Calculated properties

formula & space group & theory & formation enthalpy [eV per atom] \\
\hline
Ga$_2$Ag$_2$SeTe$_3$ & Fmm2, No. 42 & PET-MAD-S 1.6 (machine-learned potential) & -0.21 \\
Ga$_3$PAs$_2$ & P3m1, No. 156 & PBE+D3(BJ) & -0.32 \\